MACE-MPA-0 (machine-learned potential) gives Mg3Y2As4 (P-43m) a lowest optical phonon at the zone centre (negative if imaginary) of 48.76 cm⁻¹.